DFT results

Task: estimate the r2SCAN result for Mn<sub>3</sub>SnC (Pm-3m).
Answer: volume 13.7 Å³ per atom

Task: estimate the r2SCAN result for a (110)-oriented beta′-AgZn surface (Pm-3m).
Answer: work function 4.66 eV